DFT results

formula & case & method & remark & magnitude of the electrostatic potential step across a lone α-In2Se3 layer on this lattice [V] \\
\hline
3-layer stack of α-In2Se3 (fourfold side down) in AbBcA CbBaC AbBcA stacking & anion positions in capital letters, lowest atomic plane first & r2SCAN+rVV10 & not checked against measurements & 1.364 \\